Simulation summary

Task: estimate the DFT (r2SCAN) result for LiAlC (P6₃mc).
Answer: shear modulus G 118 GPa and modulus of elasticity in tension 270 GPa

Q: What does hybrid DFT (HSE06) give for Cs8Mg3Cd9Te4S12 (Pc)?
A: The computed Eg (direct) is 3.06 eV.

Task: estimate the PBEsol, with faces that a learned potential relaxed and DFT didn't result for BaFe₄B₄ (P4₂/n).
Answer: formation energy of a 5 nm nanoparticle from MLIP-relaxed slabs (no DFT relaxation) -0.064 eV/atom

Task: estimate the learned potential, on a structure that it relaxed and DFT didn't result for a (010)-oriented Hf₁₀Pt₃B₁₇ surface (Cmcm).
Answer: oxygen adsorption energy predicted by a machine-learning interatomic potential on a structure optimised by the potential rather than by DFT -0.68 eV

Task: estimate the DFT (r2SCAN) result for Zr₅Si₃O (P6₃/mcm).
Answer: D_calc 6.10 g cm⁻³, E_compound − E_competing phases 7 meV per atom, cohesive energy Ec 6.42 eV/atom and D(EF) 0.45 per eV per atom

Q: What does DFT (r2SCAN) give for Co5Ni2 (C2/m)?
A: The magnetic moment per atom is 1.51 μ_B/atom.

Task: estimate the DFT (r2SCAN) result for the (210) surface of Ba2AgGaO4 (P4/mmm).
Answer: valence band maximum below the vacuum level 4.05 eV

Task: estimate the DFT (r2SCAN) result for Sc₁₇RuTaMo₂O₃₆ (P1).
Answer: D_calc 4.66 g cm⁻³, E_compound − E_competing phases 33 meV per atom and cohesive energy Ec 6.85 eV/atom

Q: What does hybrid DFT (HSE06) give for Tl₃Sc(AsO₄)₄ (C2/m)?
A: The computed energy gap is 2.78 eV.

Task: estimate the r2SCAN+rVV10 result for LiCu4Mg9BeGa5Te20 (I-4).
Answer: shear modulus G 18 GPa and modulus of elasticity in tension 48 GPa

Q: What does r2SCAN, on the structure from r2SCAN, of the electrons alone, at long wavelengths give for CuVMo₃S₈ (Pnma)?
A: The n_r2SCAN is 3.613 and the birefringence Δn (r2SCAN) is 1.306.

Q: What does r2SCAN+rVV10 give for EuCd₇Zn₈Te₈Se₈ (R3m) (remark: the magnetic order is undecided)?
A: The magnetic moment per atom is 0.00 μ_B/atom.

Task: estimate the DFT (PBEsol) result for a (001)-oriented CsThIr₄Ge₄ surface (P4/nmm).
Answer: specific surface energy 0.33 J/m2

Q: What does r2SCAN+rVV10 give for a (100)-oriented IrSb₃ surface (Im3̄)?
A: The specific surface energy is 1.28 J/m2.

Task: estimate the DFT (r2SCAN) result for Al₂SiB₂ (P6₃cm).
Answer: magnetic moment per atom 0.00 μ_B/atom

Task: estimate the hybrid DFT (HSE06) result for KTlGaAlSe₄ (I222).
Answer: computed Eg (direct) 3.54 eV and D_calc 5.09 g cm⁻³

Q: What does r2SCAN+rVV10 give for a (001)-oriented CsMgBi surface (P4/nmm)?
A: The valence band maximum below the vacuum level is 1.71 eV.

Task: estimate the hybrid DFT (HSE06) result for CaBePH (P3m1).
Answer: magnetic moment per atom 0.00 μ_B/atom

Task: estimate the r2SCAN+rVV10, for its lowest face result for RbY₇Te₂₀ (C222₁).
Answer: surface formation energy per unit area 0.18 J/m2 and surface IP 3.92 eV

Q: What does hybrid DFT (HSE06) give for LiBiO₃ (Pccn)?
A: The magnetic moment per atom is 0.00 μ_B/atom.

Task: estimate the hybrid DFT (HSE06) result for Al7CrTa16O48 (Cmmm).
Answer: computed energy gap 1.15 eV

Task: estimate the DFT (r2SCAN) result for a (010)-oriented SmDyAl₂O₆ surface (Pmn2₁) (another cut).
Answer: specific surface energy 1.73 J/m2

Q: What does DFT (r2SCAN) give for Zr₁₂O₄N₉ (R3̄m)?
A: The E_f is -2.20 eV/atom.

Q: What does DFT (r2SCAN) give for a He interstitial (Heᵢ) in Sc₃HfN₄ (Cmmm)?
A: The binding energy for single-He insertion is -3.41 eV, the relaxation volume Ω_rel of an interstitial helium atom is 5.0 Å³ and the difference in total cell magnetic moment (with minus without one interstitial He atom) is 0.00 μ_B.